Computed values

Calculations on NaLi2YP2 (P-3m1) with r2SCAN meta-GGA yield a computed band gap of 0.8 eV.